NaInSe2 (space group R-3m) by the study of doping limits (r²SCAN, against HSE06's band edges) -> n-type doping limit (E_CBM − EF) -0.09 eV, Fermi-level limit for hole doping, measured upward from the top of the valence band 0.33 eV, max(n-type doping limit below CBM, p-type doping limit above VBM) 0.33 eV